DFT results

I substituting for Te in Nb5Te (C2/m) (1 in 4) was studied in DFT-PBEsol, where its substitution energy E_sub equals 1.45 eV.
Within BEEF-vdW, Si replacing N in KNCO (R3m) (1 out of 16) (remark: doubtful: it includes the strain energy of another functional's geometry) is found to have a substitution energy E_sub of 4.16 eV.
Cd substituting for Al (site 3 of 5) in ZnGa3Al12 (P4/mmm) (1 in 24) was studied in r2SCAN+SOC, where its substitution energy E_sub equals 0.58 eV.
Within rMS-RPBEl, P replacing Se (site 3 of 4) in Mo3TiSe8 (Pmm2) (1 out of 16) (remark: doubtful: it includes the strain energy of another functional's geometry) is found to have a substitution energy E_sub of 1.29 eV.